Task: estimate the hybrid DFT (HSE06) result for La3Bi2ThHO3 [Pmm2] (temperature: 300).
Answer: lattice thermal conductivity along the most conductive direction at 300 K from the Boltzmann transport equation with HSE06 5.70 W m-1 K-1, κ_L,avg (300 K, isotopically pure, BTE, HSE06) 4.38 W m-1 K-1, relative contribution of four-phonon processes to the scattering of heat-carrying modes at 300 K, from the Boltzmann transport equation with HSE06 8.0 %, mean free path above which phonons carry half of the heat at 300 K (Boltzmann transport, HSE06) 22.5 nm, a-axis lattice thermal conductivity at 300 K (BTE, HSE06) 5.70 W m-1 K-1 and BTE-calculated LTC along the b axis at 300 K using HSE06 5.40 W m-1 K-1

Task: estimate the hybrid DFT (HSE06) result for HgAl₂SiAs₄ [Pmn2₁, No. 31] (temperature: 300, grain: 50).
Answer: lattice thermal conductivity along the most conductive direction at 300 K from the Boltzmann transport equation with HSE06 6.86 W m-1 K-1, κ_L,avg (300 K, isotopically pure, BTE, HSE06) 6.35 W m-1 K-1, relative contribution of four-phonon processes to the scattering of heat-carrying modes at 300 K, from the Boltzmann transport equation with HSE06 13.3 %, mean free path above which phonons carry half of the heat at 300 K (Boltzmann transport, HSE06) 185.6 nm, a-axis lattice thermal conductivity at 300 K (BTE, HSE06) 6.72 W m-1 K-1 and BTE-calculated LTC along the b axis at 300 K using HSE06 5.36 W m-1 K-1